{"compound": "TaS₂", "system": "2D form, biaxial in-plane strain ε = +2%", "method": "PBEsol", "work function φ [eV]": 6.02}
{"compound": "Zr2VWSe8", "system": "sheet, on the lattice of Zr2VWS8", "method": "PBE", "work function φ [eV]": 4.96}
{"compound": "SnMoSe₄", "system": "2D form", "method": "r2SCAN", "work function φ [eV]": 5.54}
{"compound": "Sn2Se3Te", "system": "sheet, on the lattice of W2Se3Te", "method": "LDA", "remark": "doubtful", "work function φ [eV]": 5.28}
{"compound": "NbMoO4", "system": "sheet", "method": "PBE", "work function φ [eV]": 7.78}
{"compound": "MoTaS4", "system": "sheet", "method": "PBE", "work function φ [eV]": 5.95}
{"compound": "Hf2TaSe6", "system": "sheet, +1.6% biaxial strain in its plane", "method": "LDA", "work function φ [eV]": 5.21}
{"compound": "PdNb₂S₆", "system": "2D form, biaxial in-plane strain ε = +1%", "method": "PBEsol", "work function φ [eV]": 5.70}
{"compound": "VWSe₄", "system": "2D form", "method": "HSE03", "remark": "doubtful: this k-mesh is coarse for a metal", "work function φ [eV]": 5.56}
{"compound": "Hf₂VSe₆", "system": "2D form, biaxial in-plane strain ε = +1.2%", "method": "WC", "remark": "doubtful", "work function φ [eV]": 5.48}
{"compound": "TiSnSSe3", "system": "sheet, +1% uniaxial strain along a shortest lattice vector", "method": "PBE", "work function φ [eV]": 5.67}
{"compound": "NbW₃S₈", "system": "2D form, uniaxial Δa/a0 = +2.4%, with a the shortest lattice vector", "method": "PBEsol", "work function φ [eV]": 5.83}